First-principles data

| Formula | Space group | Case | Functional | Result |
|---|---|---|---|---|
| Cr6O | P-31m | - | PBEsol+DMFT | maximum long-time d-shell magnetic moment in the paramagnetic phase 0.461 μB; maximum equal-time d-shell moment 2.127 μB; QP mass enhancement 1.538 |
| ZnIrCrTi | F-43m | under uniaxial strain of -3% in the [001] direction | PBEsol+DMFT | maximum long-time d-shell magnetic moment in the paramagnetic phase 3.068 μB; maximum equal-time d-shell moment 3.379 μB |
| rhombohedral LaFeO3 | R-3c | -1% uniaxial strain along [11-20] | PBEsol+DMFT | maximum long-time d-shell magnetic moment in the paramagnetic phase 4.635 μB; maximum equal-time d-shell moment 4.667 μB |
| Ta2MoPd9 | P4/mmm | +3.6% biaxial strain in the (001) plane, other dimensions held | PBEsol+DMFT | maximum long-time d-shell magnetic moment in the paramagnetic phase 3.417 μB; maximum equal-time d-shell moment 3.642 μB |
| IrCoRu6 | Pm-3 | - | PBEsol+DMFT | maximum long-time d-shell magnetic moment in the paramagnetic phase 0.649 μB; maximum equal-time d-shell moment 1.630 μB; QP mass enhancement 1.468 |
| Sn3Cr13 | Pm-3m | - | PBEsol+DMFT | maximum long-time d-shell magnetic moment in the paramagnetic phase 1.579 μB; maximum equal-time d-shell moment 2.608 μB; QP mass enhancement 1.845 |
| HoCoC | P42/mmc | - | PBEsol+DMFT | maximum long-time d-shell magnetic moment in the paramagnetic phase 0.600 μB; maximum equal-time d-shell moment 1.526 μB; QP mass enhancement 2.115 |
| Co2YAs2 | I4/mmm | - | PBEsol+DMFT | maximum long-time d-shell magnetic moment in the paramagnetic phase 0.425 μB; maximum equal-time d-shell moment 1.397 μB; QP mass enhancement 1.782 |